Computed values

NiHg (Pm-3m, no. 221) | linear response in r²SCAN | e-ph coupling parameter λ from the r²SCAN meta-GGA: 0.23